formula & symmetry & system & functional & remark & substitutional energy [eV] \\
\hline
Au3Ag3Ga & P63/m & Pb substituting for Ga, 1 in 4 & DFT-r2SCAN & - & 0.58 \\
PtRh3La2P4 & C222, #21 & substitutional Au impurity at the Rh site (Au_Rh) (4-fold site), 1 in every 9 substituted & vdW-DF3-opt2 & doubtful: it includes the strain energy of another functional's geometry & 0.69 \\
cinnabar-type cadmium(II) telluride & - & substitutional vanadium impurity at the Cd site, 1 in every 12 substituted & DFT-r2SCAN & - & 0.48 \\
BaCa2Mg2In2 & R-3m & Ge substituting for In, 1 in 8 & DFT-PBEsol & - & -0.44 \\
MnIn2S2Se2 & Cm & Fe substituting for Mn, 1 in 4 & DFT-r2SCAN & doubtful: it includes the strain energy of another functional's geometry & 1.25 \\
TaZr3Ca4N8 & R-3m, #166 & substitutional O impurity at the N site (O_N) (next to 3 Ca and 3 Zr), 1 in every 16 substituted & r²SCAN+D3(BJ) & - & -2.58 \\
copper germanium telluride & Cm, #8 & substitutional Pb impurity at the Ge site (Pb_Ge), 1 in every 5 substituted & PET-OMAD-S (machine-learned potential) & - & 0.14 \\
Cu7SrO12 & Im-3, #204 & substitutional Fe impurity at the Cu site (Fe_Cu) (4-fold site), 1 in every 14 substituted & DFT-HSE06 & doubtful: it includes the strain energy of another functional's geometry & -6.34 \\
Au4In5Sn3 & Cm & Al substituting for In (site 3 of 5), 1 in 15 & r²SCAN+SOC & doubtful: it includes the strain energy of another functional's geometry & 0.01 \\
cubic niobium-three-tin & - & substitutional Ti impurity at the Nb site (Ti_Nb), 1 in every 24 substituted & r²SCAN+SOC & doubtful: it includes the strain energy of another functional's geometry & -0.11 \\
trinickel silicide & Pm-3m, #221 & substitutional Ir impurity at the Si site (Ir_Si), 1 in every 8 substituted & DFT-r2SCAN & - & 2.90 \\
CrNa2KO4 & I-42m, #121 & substitutional Ba impurity at the K site (Ba_K), 1 in every 4 substituted & AM05 & doubtful: it includes the strain energy of another functional's geometry & -1.54 \\
Cu4In3AlSe8 & P1 & Sn substituting for In (site 3 of 3), 1 in 6 & DFT-r2SCAN & doubtful & 1.39 \\
wolframite InTaO4 & P2/c & Lu substituting for Ta, 1 in 4 & SCAN+rVV10 & doubtful: it includes the strain energy of another functional's geometry & 4.08 \\
NiMg2Br6 & C2/m, #12 & substitutional Cl impurity at the Br site (Cl_Br) (next to 2 Mg and 1 Ni), 1 in every 18 substituted & PET-OMat-S (machine-learned potential) & doubtful: it includes the strain energy of another functional's geometry & -0.57 \\
In6As5Sb & C2, #5 & substitutional Hg impurity at the In site (Hg_In) (next to 4 As), 1 in every 24 substituted & DFT-r2SCAN & doubtful: it includes the strain energy of another functional's geometry & 1.44 \\
Zn2Hg3Cd2Te7 & P1, #1 & substitutional Au impurity at the Hg site (Au_Hg) (site 3 of 3), 1 in every 6 substituted & DFT-r2SCAN & - & 0.81 \\
Co5B2Si & Fmmm & Fe substituting for Co (3-fold site), 1 in 20 & DFT-PBEsol & - & -0.02 \\
ordered Cd0.875Zn0.125Se0.625Te0.375 & Pm, #6 & substitutional As impurity at the Se site (As_Se) (site 2 of 5), 1 in every 10 substituted & DFT (LDA) & doubtful: it includes the strain energy of another functional's geometry & 1.63 \\
InCuSiO4 & Imma, #74 & substitutional Bi impurity at the Si site (Bi_Si), 1 in every 6 substituted & optB86b-vdW & doubtful: it includes the strain energy of another functional's geometry & 3.96 \\
BeTe & F-43m & Cl substituting for Te, 1 in 27 & DFT-r2SCAN & doubtful & 1.36 \\
In6ZrMg & P4/mmm, #123 & substitutional Cu impurity at the Mg site (Cu_Mg), 1 in every 4 substituted & DFT (LDA) & doubtful: it includes the strain energy of another functional's geometry & 0.89 \\
PdTeI & P42/mmc, #131 & substitutional S impurity at the Te site (S_Te), 1 in every 8 substituted & optB86b-vdW & doubtful: it includes the strain energy of another functional's geometry & 0.14 \\
wolframite-type magnesium wolframate & P2/c, #13 & substitutional Hf impurity at the W site (Hf_W), 1 in every 8 substituted & DFT-r2SCAN & doubtful: two programs disagree under PBEsol & 1.45 \\